Calculated properties

| Formula | Space group | Functional | Cell volume per atom [A^3/atom] |
|---|---|---|---|
| CaPb2TeO6 | No. 14 | r2SCAN meta-GGA | 15 |
| rocksalt NpBi | - | r2SCAN+rVV10 | 34 |